At the r2SCAN level, the (100) Sn3Se2Te surface [#71] (film thickness 6.5 Å) shows a mean distance to the closest neighbouring atom of 2.914 angstrom, a separation of the film's two opposite outermost atomic planes of 4.366 angstrom and a closest atom–atom distance of 2.842 angstrom.

According to PBE, the S_Te× defect in a sheet of Y2Te2S (35-atom supercell) has a thickness between the outermost atoms of 6.816 angstrom, an average outward movement of the atoms coordinating the defect site of -0.052 angstrom and a greatest distance moved by any host atom of 0.060 angstrom.

According to LDA, a nanosheet of ReVSe3S (remark: doubtful) has a VBM depth below vacuum of 5.29 eV.

According to PBEsol, the (110) β-molybdenum digermanide surface [#139] (film thickness 9.4 Å) has a DOS within ~0.2 eV of E_F of 0.664 states/eV per atom.

According to PBE, the (100) IrTiSi2 surface [#11] (film thickness 9.2 Å) has a DOS within ~0.2 eV of E_F of 0.659 states/eV per atom.

At the PBEsol level, the (001) diamond cubic silicon surface [#227] (slab thickness 6.8 Å, H-passivated) shows a VBM depth below vacuum of 5.24 eV.

According to r2SCAN+D3(BJ), a nanosheet of P-gold(I) bromide (1-layer-thick film) has a thickness between the outermost atoms of 4.034 angstrom, a cell parameter a of 5.794 angstrom and a unit-cell edge length b of 5.954 angstrom.

At the PBE level, CoGa2 [P4/mmm] shows a cell parameter a of 2.781 angstrom, a unit-cell parameter c of 5.694 angstrom, a mass per unit volume of 7.482 g cm⁻³, a mean distance to the closest neighbouring atom of 2.511 angstrom and a closest atom–atom distance of 2.511 angstrom.

At the PBE level, Ca4SbAsSe [#156] (remark: doubtful) shows a m_h* (harmonic average over directions) of 4.677 m_e.

According to optB86b-vdW, Ga2GeSiO7 [#8] (remark: doubtful) has a m_h* (harmonic average over directions) of 2.119 m_e.

According to HSE06@PBE, the (010) GeSiO4 surface [#9] (film thickness 13.3 Å) has a VBM depth below vacuum of 8.85 eV.

According to r2SCAN, the Al_Ge defect (site 1 of 2) in Sn3Ge3N8 [#5] (substitution level 1/6) has a total magnetization of the cell of 1 Bohr magnetons and a largest single-site spin moment (m_max) of 0.211 Bohr magnetons.

At the PBE level, the (001) scheelite-type zirconium germanate surface (film thickness 5.3 Å) shows a VBM depth below vacuum of 7.37 eV.

According to PBE, Pt2Pd2SiGe3 [#107] has a formation energy of -0.42 eV atom⁻¹.

According to PBE, the (11-20) AlGaAsSb surface [#156] (film thickness 6.2 Å) (remark: doubtful: it includes the strain energy of another functional's geometry) has a γ_surf of 0.48 J/m^2.

According to r2SCAN, the (001) FeB-type hafnium monosilicide surface (film thickness 13.0 Å) (remark: doubtful: it includes the strain energy of another functional's geometry) has a γ_surf of 2.51 J/m^2.

At the PBE level, the (11-20) Cd2SSe surface [#166] (film thickness 4.0 Å) shows an EA of 4.30 eV.

At the PBEsol level, the (010) Ta3Hf surface [#65] (film thickness 11.8 Å) shows a DOS within ~0.2 eV of E_F of 1.440 states/eV per atom.

At the RPBE+D3 level, the (100) rutile-type silica surface (film thickness 6.3 Å) shows a VBM depth below vacuum of 8.61 eV. Experimentally, SiO2 (amorphous) has an ionisation energy of 9.4 eV.

According to PBEsol, the (100) Ga3In2Sb5 surface [#44] (film thickness 4.4 Å) has a γ_surf of 0.43 J/m^2.

At the PBE level, the (010) WVSi4 surface [#65] (film thickness 11.7 Å) shows a DOS within ~0.2 eV of E_F of 0.583 states/eV per atom.

According to optB86b-vdW, the (100) surface of rutile TiO2 [P42/mnm] (7.0 Å film) (remark: doubtful: it includes the strain energy of another functional's geometry) has a γ_surf of 1.13 J/m^2. When TiO2 (rutile, P42/mnm) is measured, the mean surface energy is 2.2 J/m² (surface enthalpy).

At the PBE level, a slab model of the (0001) surface of Cd3Mg (film thickness ~10 Å) shows a DOS within ~0.2 eV of E_F of 0.367 states/eV per atom.

According to revPBE, the O_i× defect in alpha-calcium fluoride (Ca-rich environment, 24 atoms per supercell) has a formation energy E_f of 3.43 eV.

At the r2SCAN+rVV10+SOC level, the (010) NbTiB2 surface [#38] (film thickness 9.8 Å) shows an electron work function of 4.00 eV.

According to LDA, Er substituting for Y in YB6 [Pm-3m] (25% Er) has a total magnetization of the cell of 2.115 Bohr magnetons and a largest single-site spin moment (m_max) of 2.253 Bohr magnetons.

At the LDA level, the Sn_In defect in AlInPSb [#156] (substitution level 1/9) (remark: doubtful: it includes the strain energy of another functional's geometry) shows a substitutional energy of 0.65 eV.

According to PBEsol, a slab model of the (11-20) surface of strontium disilicide (ca. 10 Å thick, outermost strontium exchanged for lanthanum) has a mean distance to the closest neighbouring atom of 2.641 angstrom, a thickness between the outermost atoms of 8.224 angstrom and a substituent–host nearest-neighbor distance in the film of 3.195 angstrom.

At the optB88-vdW level, the Nb_i× defect in NbWO4 [#187] (24-atom supercell) shows a DOS within ~0.4 eV of E_F of 0.234 states/eV per atom.

At the PBE+D3(BJ) level, a nanosheet of SnMg2Br6 [#12] (2 layers thick) shows a computed E_gap of 2.83 eV.

According to PBEsol, the Zn_Tl defect (site 5 of 5) in Tl5CdLi6 [#156] (substitution level 1/15) has a cell parameter a of 4.777 angstrom, a unit-cell parameter c of 12.03 angstrom, a mean distance between the dopant and its 14 nearest neighbours of 3.079 angstrom and an atomic volume change ΔΩ/Ω_0 of -1.800 %.

At the CHGNet 0.3.0 (machine-learned potential) level, Ti3Ni3O8 [R-3m] shows an elastic constant C44 of 13.87 GPa, an ω_max(Γ) of the simulation cell of 525.2 cm^-1, a Poisson's ratio (Voigt–Reuss–Hill average) of 0.418, an aggregate compressional wave velocity V_P of 5.993 km/s, a polycrystalline shear wave velocity of 2.254 km/s and a Debye temperature from elastic constants of 341.8 K.